compound	space group	system	theory	remark	¹⁷⁷Hf isotropic hyperfine parameter a_iso [MHz]	axial part (A∥ − A_iso)/2 of the ¹⁷⁷Hf hyperfine tensor [MHz]
monoclinic HfO2	P21/c	Ta on Hf's site next to Zr on Hf's site, charge 0, spin 1/2, about C1 symmetry, nucleus: Hf with 7 O at 2.04 to 2.25 Å, 3.44 Å from the atom with the most spin	hybrid DFT (HSE06)	hardly checked against measurements for such a metal; the isotropic part lacks core polarization	6.91	0.25